Computed values

[hybrid DFT (HSE06)] orthorhombic cesium tetrachloroferrate(III) (CsFeCl₄) (Pnma, no. 62), neutral interstitial Li atom, supercell size: 24 atoms: calculated width of the largest electronic gap close to EF = 2.216 eV, calculated E_gap (HOMO-LUMO) = 0.121 eV, net spin magnetic moment per cell = 19 μB, largest atomic spin magnetic moment = 3.894 μB
[DFT (r2SCAN)] orthorhombic As₃GePd₄Sr₂ (C222, no. 21), substitutional Ba on the Sr site, substitution level 1/6: lattice parameter a = 6.262 Å, b-axis length = 6.271 Å, c lattice constant = 10.22 Å, mean dopant-site bond length (CN = 16) = 3.409 Å, relative change in mean atomic volume = 1.015 %
[vdW-DF2] tetragonal CoInRhTi (I4̄m2, no. 119): density of states within about 0.4 eV of the Fermi energy = 0.660 states/eV per atom, largest atomic spin magnetic moment = 0.966 μB
[PET-MAD-S 1.6 (machine-learned potential)] tetragonal GaPt₄Sr₂Zn₃ (P4̄m2, no. 115), neutral antisite Ga on the Zn sublattice (4-fold site), 30 atoms per supercell, pure elements as reference: formation enthalpy = -0.3 eV